DFT results

HSE predicts that interstitial Ar in orthorhombic Sb2Se3 (space group Pnma) (remark: this charge state isn't settled) has a r_min(Ar–Se), charge state q = 0 of 3.04 Å and a r_min(Ar–Se), charge state q = -2 of 3.08 Å.